amorphous In-Ga-Zn-O (In:Ga:Zn = 1:3:2), 96 O atoms, pristine structure from quench run 5 by r2SCAN meta-GGA (remark: not checked against measurements; a learned potential made the glass) => mean initial-state O 1s binding-energy shift (of the 3 bonded to 2 In, 1 Ga and 1 Zn, relative to the mean of all) 0.24 eV, mean initial-state O 1s binding-energy shift (of the 13 bonded to 1 In and 2 Ga, relative to the mean of all) 0.06 eV, mean initial-state O 1s binding-energy shift (of the 3 bonded to 1 In, 2 Ga and 1 Zn, relative to the mean of all) -0.20 eV, mean initial-state O 1s binding-energy shift (of the 11 bonded to 1 In, 1 Ga and 1 Zn, relative to the mean of all) -0.24 eV, mean initial-state O 1s binding-energy shift (of the 9 bonded to 1 In, 1 Ga and 2 Zn, relative to the mean of all) 0.16 eV
reaction of adsorbed HCl with adsorbed O to give adsorbed OH and adsorbed Cl on Si-terminated IrSi(011) (lattice constants b < a < c) by rev-vdW-DF2 => Cl-H distance in the transition state (breaking bond) 1.30 Å, H-O distance in the transition state (forming bond) 3.75 Å, magnitude of the transition state's imaginary frequency (rigid slab) 118 cm-1, net Bader charge on the adsorbate in the transition state -1.22 e, zero-point correction to the forward barrier 0.01 eV
defect-pyrochlore-structured BiScO₃, zero applied stress by DFT (PBEsol) (remark: not checked against measurements; the defect-pyrochlore cell is partly reconstructed; the defect-pyrochlore cell's phonons weren't tested) => energy relative to the perovskite phase 561.9 meV per formula unit
methyl-functionalized amorphous SiO₂ (model of SiOCH) with 2.8 Si-CH₃/nm² and 1.4 OH/nm², reaction O-H* + Ge2H6 → O-GeH3* + GeH4, A = 1.45 nm², P = 10 Pa by transition-state theory on rev-vdW-DF2//r²SCAN+rVV10 (remark: this method missed its lab check on sticking probabilities; one patch of a glass that a learned potential made; the slab may have a lower form; with estimated vibrations) => log10 of the net rate per site in s⁻¹, ignoring competing reactions (150 °C) -18.3, log10 of the net rate per site in s⁻¹, ignoring competing reactions (250 °C) -14.7, log10 of the net rate per site in s⁻¹, ignoring competing reactions (350 °C) -12.2, log10 of the net rate per site in s⁻¹, ignoring competing reactions (450 °C) -10.4